Relaxed structures from a DFT study of Hg on Zn's site at the threading screw (c-type) dislocation in ZnO (P63mc)

They can include metastable forms and reference structures, such as a clean host or a free molecule. Learned potentials proposed many of the starting structures, and made any amorphous part.

The defect in the dipole's cell (HgO336Zn335), relaxed in r2SCAN:
672
Lattice="17.7143 -19.567 2.6031 20.9673 19.567 -2.603 0 0 10.4225" pbc="T T T"
O 27.663 12.103 -1.493
O 18.039 12.136 -1.421
O 16.431 14.953 -1.433
O 21.241 12.134 -1.283
O 24.457 12.134 -1.306
O 19.634 14.97 -1.199
Zn 14.75 10.297 -1.085
O 22.86 14.954 -1.127
Zn 16.377 7.51 -0.861
Zn 27.714 10.225 -0.912
Zn 16.37 13.06 -0.902
O 21.246 17.77 -0.887
Zn 26.063 7.46 -0.761
Zn 17.992 10.269 -0.81
Zn 19.589 7.457 -0.668
Zn 21.22 10.259 -0.685
Zn 24.46 10.256 -0.718
Zn 26.105 13.036 -0.713
Zn 19.609 13.07 -0.676
Zn 17.961 4.669 -0.573
Zn 22.828 7.46 -0.631
Zn 22.852 13.052 -0.613
Zn 17.975 15.88 -0.615
Zn 21.194 4.671 -0.461
Zn 24.437 4.671 -0.499
Zn 21.234 15.847 -0.444
Zn 19.58 1.889 -0.216
Zn 22.796 1.889 -0.189
O 32.232 1.664 -0.132
O 5.138 4.666 -0.129
Zn 21.166 -0.901 0.12
Zn 34.039 0.815 0.1
Zn 1.895 0.902 0.059
Zn 5.132 0.896 0.073
Zn 37.327 0.883 0.076
O 8.306 4.799 0.073
Zn 14.579 -0.889 0.188
Zn 24.398 -0.886 0.188
Zn 8.323 0.853 0.177
O 9.765 2.151 0.165
O 33.978 4.55 0.176
Zn 27.595 -0.822 0.342
O 9.991 7.491 0.413
Zn 16.333 -3.673 0.521
Zn 6.737 3.677 0.482
Zn 26.046 -3.648 0.61
O 11.643 4.674 0.6
O 11.597 10.299 0.561
O 30.96 -4.553 0.668
O 30.775 4.537 0.687
Zn 11.529 1.55 0.751
Zn 8.284 6.603 0.847
O 13.209 7.494 0.78
Zn 27.658 -6.44 0.949
Zn 13.127 -3.605 0.855
Zn 32.453 3.47 0.876
Zn 9.827 3.946 0.917
O 29.254 7.392 0.929
O 14.809 10.298 0.897
Zn 29.287 -3.56 1
O 8.293 -4.634 1.085
O 32.698 -1.788 1.062
O 13.434 2.011 1.08
O 14.819 4.713 1.14
O 16.414 7.485 1.117
O 27.649 10.215 1.067
O 16.427 13.098 1.072
Zn 11.57 -6.524 1.24
O 9.964 -1.73 1.198
O 27.604 4.602 1.203
Zn 11.535 6.554 1.212
O 26.017 7.433 1.214
O 18.023 10.281 1.166
Zn 30.87 -6.42 1.296
Zn 30.923 6.405 1.349
O 19.6 7.441 1.31
O 22.814 7.443 1.349
O 21.223 10.268 1.293
O 24.433 10.267 1.26
O 19.637 13.101 1.301
O 26.061 13.076 1.269
Zn 9.961 -9.353 1.38
O 5.119 -4.625 1.391
O 17.971 4.619 1.407
Zn 13.137 9.37 1.373
O 22.844 13.083 1.364
O 18.051 15.933 1.363
Zn 9.983 -3.706 1.504
O 29.204 1.714 1.477
O 21.188 4.622 1.519
O 24.416 4.616 1.484
Zn 29.314 9.269 1.541
Zn 14.746 12.169 1.516
O 21.254 15.894 1.533
Zn 8.363 -6.53 1.611
Zn 32.45 -3.623 1.624
O 6.729 -1.819 1.566
O 35.721 -1.743 1.608
O 3.518 -1.811 1.713
O 16.327 1.775 1.674
O 25.999 1.806 1.702
Zn 29.297 3.745 1.734
Zn 13.133 3.842 1.657
Zn 27.678 6.512 1.734
Zn 14.741 6.606 1.652
Zn 16.36 9.369 1.689
Zn 27.681 12.059 1.746
Zn 16.379 14.954 1.738
O 19.557 1.811 1.765
O 22.789 1.814 1.793
Zn 26.064 9.31 1.808
Zn 17.989 12.145 1.804
Zn 17.954 6.531 1.903
Zn 19.592 9.329 1.881
Zn 22.832 9.329 1.928
Zn 21.221 12.129 1.947
Zn 24.465 12.122 1.926
Zn 6.774 -3.748 1.995
O 1.896 0.985 2.04
Zn 16.311 3.73 2.001
Zn 21.197 6.532 2.019
Zn 24.439 6.527 1.977
Zn 19.606 14.934 2.033
Zn 3.522 -3.735 2.15
O 17.908 -0.995 2.094
O 21.185 -0.98 2.103
O 5.154 0.985 2.061
O 37.305 1.006 2.055
O 33.942 1.125 2.128
Zn 26.064 3.744 2.115
Zn 22.856 14.911 2.103
O 14.55 -1.048 2.22
O 24.465 -0.982 2.175
Zn 34.009 -0.901 2.217
O 8.366 1.01 2.176
Zn 19.555 3.74 2.193
Zn 22.803 3.741 2.223
Zn 8.274 -0.927 2.267
Zn 11.067 -0.65 2.251
Zn 14.601 0.964 2.295
Zn 21.245 17.692 2.346
O 19.595 -14.913 2.41
O 19.561 -3.758 2.377
O 22.819 -3.749 2.413
Zn 5.139 -0.956 2.419
O 27.757 -1.047 2.368
Zn 37.325 -0.94 2.425
Zn 27.511 0.883 2.448
O 16.314 -14.935 2.491
O 16.31 -3.764 2.5
Zn 1.899 -0.947 2.451
Zn 30.378 0.534 2.457
Zn 17.928 0.946 2.467
Zn 21.165 0.95 2.516
Zn 24.391 0.957 2.532
O 6.763 3.764 2.473
O 17.956 -12.146 2.612
O 21.212 -12.115 2.588
O 19.58 -9.332 2.634
O 17.952 -6.545 2.609
O 21.195 -6.528 2.565
O 26.068 -3.741 2.593
O 24.429 -12.054 2.713
O 16.335 -9.372 2.746
O 22.817 -9.297 2.673
O 24.449 -6.518 2.677
O 11.539 1.114 2.684
O 14.69 -12.174 2.798
O 14.717 -6.6 2.811
O 13.078 -3.816 2.843
Zn 19.546 -1.835 2.812
Zn 3.519 1.832 2.776
Zn 35.679 1.815 2.835
O 32.433 3.817 2.842
O 8.353 6.585 2.824
O 26.076 -9.294 2.863
O 27.693 -6.505 2.928
Zn 16.276 -1.816 2.853
Zn 22.807 -1.829 2.85
Zn 6.732 1.834 2.895
O 9.952 3.861 2.869
Zn 17.978 -15.886 2.973
Zn 21.219 -15.881 2.966
O 13.092 -9.365 3.01
O 29.32 -3.732 2.993
Zn 26.064 -1.821 3.014
Zn 14.737 -15.931 3.131
O 11.456 -12.186 3.117
Zn 17.959 -4.638 3.123
Zn 21.184 -4.626 3.078
Zn 5.112 4.642 3.091
Zn 19.599 -13.087 3.163
Zn 22.82 -13.071 3.215
Zn 19.588 -7.452 3.229
O 11.495 -6.54 3.219
Zn 24.414 -4.618 3.188
O 31.032 -1.044 3.152
Zn 9.821 1.931 3.2
O 11.597 6.515 3.195
Zn 16.365 -13.112 3.262
Zn 17.989 -10.293 3.289
Zn 21.203 -10.26 3.259
Zn 16.384 -7.493 3.343
Zn 22.804 -7.421 3.268
O 30.933 -6.457 3.286
Zn 14.77 -4.701 3.314
O 30.847 6.449 3.33
Zn 24.41 -10.206 3.382
O 9.89 -9.354 3.358
Zn 26.031 -7.415 3.448
Zn 27.629 -4.612 3.444
Zn 13.192 -1.953 3.406
Zn 32.601 1.943 3.366
Zn 34.135 4.641 3.365
Zn 8.258 4.699 3.38
O 13.202 9.315 3.354
Zn 13.129 -13.166 3.507
Zn 14.759 -10.314 3.471
O 9.782 -3.853 3.473
Zn 29.333 -1.854 3.466
O 29.254 9.279 3.521
O 14.827 12.121 3.495
Zn 27.647 -10.205 3.638
Zn 13.166 -7.496 3.639
O 8.267 -6.57 3.591
O 32.564 -3.614 3.601
O 13.128 3.589 3.625
O 14.777 6.47 3.627
Zn 9.925 7.475 3.631
Zn 29.26 -7.388 3.749
O 29.055 3.917 3.654
O 27.581 6.577 3.708
O 16.407 9.295 3.667
O 27.646 12.089 3.724
O 16.507 14.897 3.708
Zn 11.552 -10.329 3.787
Zn 11.552 -4.654 3.812
O 26.02 9.334 3.784
Zn 11.54 10.289 3.794
O 18.054 12.099 3.779
Zn 30.879 -4.591 3.901
O 30.656 1.666 3.947
Zn 30.915 4.55 3.926
Zn 11.472 4.662 3.853
O 17.988 6.469 3.882
O 19.626 9.287 3.858
O 22.83 9.306 3.907
O 21.247 12.124 3.926
O 24.454 12.146 3.903
Zn 9.959 -7.495 4.007
O 6.705 -3.655 3.985
O 11.356 -1.377 3.967
O 16.352 3.649 3.979
O 21.204 6.482 3.996
O 24.408 6.484 3.956
Zn 13.117 7.467 4.029
O 19.656 14.944 4.013
O 3.498 -3.679 4.13
O 25.993 3.66 4.101
Zn 29.319 7.409 4.134
Zn 14.75 10.263 4.134
O 22.871 14.955 4.083
O 8.208 -0.792 4.247
O 34.165 -0.766 4.206
O 19.567 3.679 4.171
O 22.783 3.677 4.201
Zn 9.572 -2.157 4.339
Zn 32.422 -1.751 4.324
O 14.585 0.84 4.293
Zn 14.669 4.623 4.331
Zn 16.337 7.447 4.347
Zn 27.701 10.211 4.306
Zn 16.391 13.032 4.293
O 21.259 17.761 4.327
Zn 8.29 -4.783 4.366
O 1.899 -0.886 4.43
O 5.095 -0.876 4.399
O 37.366 -0.874 4.4
O 27.49 0.806 4.411
O 17.908 0.889 4.443
Zn 12.736 1.735 4.358
Zn 17.982 10.236 4.395
O 21.153 0.894 4.493
O 24.364 0.883 4.507
Zn 28.826 2.203 4.499
Zn 27.546 4.814 4.516
Zn 19.569 7.442 4.539
Zn 26.017 7.5 4.459
Zn 21.21 10.25 4.525
Zn 24.442 10.273 4.495
Zn 19.61 13.046 4.532
Zn 26.101 13.048 4.499
Zn 5.127 -4.664 4.617
Zn 17.913 4.648 4.641
Zn 22.808 7.458 4.581
Zn 22.848 13.055 4.599
Zn 17.994 15.829 4.612
Zn 24.399 4.664 4.709
O 16.335 -1.883 4.841
O 19.576 -1.877 4.793
O 22.836 -1.874 4.831
Zn 35.692 -1.852 4.804
O 3.57 1.885 4.756
Zn 16.212 1.86 4.8
O 35.799 1.909 4.81
Zn 21.167 4.663 4.75
Zn 21.243 15.839 4.766
O 21.231 -15.809 4.947
Zn 6.704 -1.876 4.89
O 6.856 1.873 4.879
O 17.976 -15.803 4.952
Zn 3.505 -1.883 4.952
O 26.137 -1.861 4.998
Zn 19.517 1.881 4.986
Zn 22.758 1.885 5.032
Zn 25.96 1.888 5.018
O 14.719 -15.796 5.104
O 19.608 -13.033 5.141
O 17.955 -4.658 5.103
O 21.208 -4.647 5.058
O 10.184 1.898 5.132
O 5.176 4.657 5.075
O 16.355 -13.039 5.239
O 22.847 -13.017 5.197
O 21.222 -10.23 5.238
O 19.593 -7.445 5.208
O 22.84 -7.422 5.247
O 24.474 -4.635 5.17
O 17.989 -10.263 5.267
O 16.379 -7.504 5.32
O 14.787 -4.794 5.293
Zn 17.958 -0.889 5.315
Zn 21.196 -0.9 5.327
Zn 1.94 0.903 5.269
Zn 5.189 0.895 5.289
Zn 37.403 0.895 5.28
O 32.8 2.124 5.296
O 34.137 4.758 5.347
Zn 17.982 -17.732 5.374
O 14.732 -10.257 5.449
O 24.459 -10.204 5.361
O 26.091 -7.422 5.429
O 27.733 -4.63 5.429
O 13.326 -2.146 5.382
Zn 24.453 -0.897 5.385
Zn 14.765 -0.845 5.399
Zn 8.528 0.891 5.38
Zn 34.248 0.853 5.388
O 8.424 4.67 5.35
O 13.113 -13.023 5.479
O 29.512 -1.808 5.529
Zn 19.606 -14.94 5.642
O 27.703 -10.223 5.618
O 13.101 -7.488 5.622
Zn 19.583 -3.68 5.609
Zn 22.818 -3.679 5.645
Zn 27.76 -0.874 5.551
O 10.007 7.475 5.611
Zn 16.377 -14.952 5.732
O 29.331 -7.424 5.733
Zn 16.353 -3.671 5.71
Zn 6.763 3.672 5.715
Zn 17.999 -12.145 5.845
Zn 21.211 -12.115 5.82
O 11.495 -10.296 5.768
Zn 17.985 -6.491 5.834
Zn 21.202 -6.479 5.798
O 11.45 -4.67 5.81
Zn 26.061 -3.667 5.828
Zn 30.979 1.455 5.832
O 11.637 4.668 5.825
O 11.596 10.28 5.773
Zn 19.6 -9.305 5.865
Zn 22.811 -9.279 5.911
Zn 24.435 -6.47 5.909
O 30.985 -4.639 5.884
O 30.826 4.612 5.923
Zn 14.78 -12.142 6.017
Zn 24.404 -12.077 5.96
Zn 16.398 -9.355 5.978
O 9.886 -7.49 5.99
Zn 11.56 -1.551 5.961
Zn 8.342 6.513 6.043
O 13.198 7.47 6.005
Zn 26.04 -9.279 6.095
Zn 14.808 -6.6 6.06
Zn 13.265 -3.94 6.134
Zn 9.969 3.6 6.059
O 29.243 7.447 6.122
O 14.807 10.272 6.111
Zn 13.163 -9.36 6.236
Zn 27.659 -6.467 6.161
Zn 29.285 -3.678 6.19
Zn 32.64 3.84 6.189
O 8.273 -4.71 6.341
O 9.658 -2.008 6.284
O 32.658 -1.86 6.293
O 14.797 4.628 6.304
O 16.399 7.451 6.323
O 27.659 10.269 6.287
O 16.475 12.991 6.269
Zn 11.559 -12.176 6.354
Zn 11.559 -6.548 6.422
O 13.122 1.725 6.425
O 29.006 1.984 6.425
O 26.009 7.478 6.436
O 18.034 10.23 6.371
Zn 30.872 -6.486 6.548
O 27.591 4.705 6.484
Zn 11.522 6.521 6.451
Zn 30.916 6.49 6.535
O 19.606 7.428 6.519
O 21.23 10.264 6.504
O 24.434 10.286 6.474
O 19.651 13.081 6.513
O 26.075 13.099 6.479
Zn 9.962 -9.361 6.587
O 5.122 -4.613 6.597
O 17.971 4.623 6.624
O 22.817 7.446 6.56
Zn 13.136 9.348 6.587
O 22.855 13.091 6.577
O 18.069 15.896 6.599
Zn 13.106 3.704 6.723
O 21.196 4.62 6.73
O 24.416 4.622 6.688
Zn 14.752 12.149 6.718
O 21.274 15.896 6.745
Zn 32.531 -3.764 6.764
O 35.751 -1.813 6.791
Zn 30.945 -1.083 6.839
O 16.358 1.82 6.798
Zn 14.729 6.528 6.825
Zn 29.32 9.314 6.752
Zn 8.351 -6.599 6.858
Zn 9.956 -3.838 6.862
O 3.53 -1.804 6.934
O 6.761 -1.77 6.863
Zn 29.295 3.809 6.93
Zn 16.356 9.337 6.892
O 19.566 1.818 6.968
O 22.8 1.816 7.011
O 26.037 1.793 6.985
Zn 27.681 6.603 6.977
Zn 26.074 9.357 7.026
Zn 18.033 12.078 7.025
Zn 16.487 14.788 7.027
Zn 17.954 6.534 7.113
Zn 19.611 9.309 7.096
Zn 22.843 9.33 7.14
Zn 24.483 12.142 7.138
Zn 6.776 -3.723 7.194
Zn 16.312 3.751 7.223
Zn 21.205 6.527 7.231
Zn 24.445 6.532 7.185
Zn 21.243 12.122 7.16
Zn 19.646 14.913 7.244
O 17.937 -0.98 7.303
O 21.192 -0.975 7.31
O 1.938 0.985 7.252
O 5.198 0.999 7.273
O 37.381 0.985 7.264
Zn 26.067 3.741 7.31
Zn 22.88 14.92 7.315
O 18.041 -17.672 7.352
Zn 3.529 -3.73 7.368
O 14.723 -1.011 7.401
O 24.446 -0.983 7.367
Zn 34.072 -0.979 7.418
O 34.199 0.977 7.365
O 8.553 1.054 7.413
Zn 19.561 3.743 7.398
Zn 22.813 3.742 7.439
Zn 8.479 -0.955 7.488
Zn 12.023 0.638 7.471
O 31.13 0.716 7.527
Zn 14.811 0.927 7.493
O 19.629 -14.909 7.622
O 19.576 -3.751 7.59
O 22.822 -3.75 7.625
O 27.742 -0.991 7.56
Zn 37.327 -0.957 7.621
Zn 5.153 -0.94 7.647
Zn 27.785 1.002 7.603
Zn 21.266 17.697 7.554
O 16.37 -14.907 7.711
O 16.33 -3.76 7.702
Zn 1.906 -0.946 7.665
Zn 17.939 0.961 7.663
Zn 21.172 0.954 7.722
Zn 24.42 0.952 7.735
O 6.784 3.767 7.694
O 17.987 -12.132 7.824
O 21.237 -12.12 7.8
O 19.597 -9.331 7.845
O 17.967 -6.541 7.816
O 21.206 -6.532 7.777
O 26.07 -3.736 7.809
O 24.474 -12.105 7.936
O 22.837 -9.314 7.889
O 24.451 -6.521 7.889
O 11.548 -1.126 7.904
O 14.752 -12.095 7.998
O 16.364 -9.344 7.957
O 14.742 -6.581 8.038
Zn 19.565 -1.828 8.03
Zn 3.559 1.841 7.983
Zn 6.823 1.819 8.043
O 10.018 3.814 8.048
O 8.372 6.597 8.018
O 26.077 -9.317 8.074
O 27.675 -6.544 8.139
O 13.14 -3.86 8.086
Zn 16.354 -1.83 8.127
Zn 22.805 -1.829 8.063
Zn 35.791 1.806 8.088
Zn 18.011 -15.882 8.188
Zn 21.248 -15.881 8.177
O 13.106 -9.335 8.218
O 29.265 -3.852 8.158
Zn 26.049 -1.795 8.18
O 32.469 3.69 8.155
Zn 14.775 -15.901 8.32
O 11.483 -12.129 8.341
Zn 17.978 -4.638 8.325
Zn 21.193 -4.631 8.291
Zn 32.574 1.711 8.264
Zn 5.134 4.639 8.314
Zn 19.619 -13.085 8.376
Zn 22.838 -13.083 8.433
Zn 19.598 -7.453 8.44
O 11.496 -6.512 8.405
Zn 24.416 -4.618 8.398
Zn 13.269 -1.931 8.427
O 11.597 6.535 8.432
Zn 16.389 -13.088 8.47
Zn 18.005 -10.284 8.505
Zn 21.216 -10.266 8.471
Zn 22.812 -7.434 8.478
O 30.925 -6.485 8.523
Zn 8.324 4.698 8.516
O 30.842 6.425 8.524
Zn 24.426 -10.249 8.593
O 9.894 -9.309 8.569
Zn 16.409 -7.478 8.572
Zn 14.833 -4.697 8.6
Zn 29.118 -1.961 8.63
Zn 9.905 1.954 8.614
Zn 34.166 4.581 8.623
O 13.202 9.345 8.567
Zn 13.199 -13.022 8.749
Zn 14.785 -10.256 8.692
Zn 26.016 -7.443 8.665
Zn 27.586 -4.666 8.688
O 32.698 -3.931 8.726
O 31.065 -1.701 8.686
O 13.312 3.848 8.693
O 29.26 9.266 8.732
O 14.817 12.157 8.701
Zn 27.648 -10.23 8.85
Zn 13.169 -7.467 8.841
O 8.316 -6.47 8.834
O 9.96 -3.593 8.831
O 14.828 6.565 8.806
O 29.219 3.618 8.931
Zn 9.925 7.488 8.852
O 16.418 9.345 8.872
Zn 11.558 -10.273 9.002
Zn 29.251 -7.407 8.968
Zn 11.541 4.653 9.025
O 27.639 6.499 8.951
O 26.043 9.309 9.002
Zn 11.539 10.312 9.003
Zn 11.618 -4.658 9.064
Zn 30.868 -4.572 9.091
Zn 30.972 4.558 9.127
O 18.003 6.489 9.096
O 19.627 9.304 9.075
O 22.836 9.309 9.118
Zn 9.977 -7.457 9.241
O 6.739 -3.646 9.173
O 11.739 1.367 9.186
O 16.39 3.655 9.214
O 21.217 6.49 9.209
O 24.425 6.486 9.163
Zn 13.135 7.491 9.22
O 3.524 -3.673 9.346
O 26.018 3.678 9.292
O 34.199 -0.863 9.399
O 19.599 3.682 9.378
O 22.811 3.686 9.418
Zn 29.343 7.408 9.374
Zn 8.414 -4.62 9.535
O 8.494 -0.832 9.488
O 14.891 0.79 9.474
Zn 6.754 -7.439 9.556
Zn 32.764 -2.203 9.574
Zn 10.328 -1.733 9.554
O 1.926 -0.888 9.644
O 5.176 -0.883 9.624
O 37.38 -0.878 9.603
O 18 0.878 9.643
O 27.645 0.882 9.628
Zn 13.521 2.153 9.559
Zn 14.8 4.782 9.588
O 21.194 0.89 9.701
O 24.404 0.883 9.716
Zn 27.672 4.681 9.653
Zn 5.171 -4.639 9.831
Zn 6.866 -1.854 9.991
O 19.543 -1.879 10.012
O 22.804 -1.876 10.045
Zn 35.745 -1.876 10.05
O 3.52 1.886 9.964
O 6.758 1.89 10.031
Zn 29.146 2.022 9.966
O 16.252 -1.872 10.112
Zn 16.386 1.879 10.124
Zn 26.021 1.897 10.127
O 35.648 1.852 10.077
O 17.995 -15.806 10.17
O 21.249 -15.8 10.157
Zn 3.555 -1.871 10.153
O 26.053 -1.85 10.173
O 14.738 -15.82 10.312
O 17.924 -4.656 10.309
O 21.192 -4.648 10.271
O 19.605 -13.024 10.355
O 22.851 -13.018 10.412
O 19.576 -7.441 10.42
O 24.466 -4.632 10.38
O 12.934 -1.901 10.358
Hg 31 -0.254 10.414
O 16.351 -13.036 10.451
O 17.97 -10.248 10.483
O 21.216 -10.227 10.45
O 16.333 -7.466 10.548
O 22.834 -7.419 10.457
Zn 17.913 -0.893 10.533
Zn 18.032 -17.735 10.593
O 24.46 -10.199 10.57
O 26.092 -7.41 10.646
O 14.675 -4.675 10.57
O 29.244 -1.774 10.593
O 13.111 -13.077 10.728
O 14.72 -10.266 10.671
O 27.736 -4.593 10.671
O 27.704 -10.211 10.832
O 13.083 -7.483 10.821
Zn 19.563 -3.686 10.82
Zn 16.39 -14.949 10.929
Zn 19.623 -14.933 10.852
Zn 22.806 -3.684 10.856
Zn 21.216 -12.113 11.032
O 11.491 -10.303 10.982
O 29.328 -7.4 10.951
Zn 21.193 -6.482 11.009
O 11.458 -4.672 11.037
Zn 17.994 -12.135 11.055
Zn 19.593 -9.303 11.078
Zn 22.81 -9.278 11.118
Zn 17.969 -6.488 11.054
Zn 24.429 -6.466 11.12
Zn 14.777 -12.15 11.243
Zn 24.419 -12.08 11.158
Zn 16.376 -9.329 11.193
O 9.895 -7.48 11.217
Zn 26.039 -9.27 11.306
Zn 14.75 -6.519 11.259
Zn 13.156 -9.347 11.452
Zn 11.555 -12.182 11.56
O 17.975 -17.686 12.575
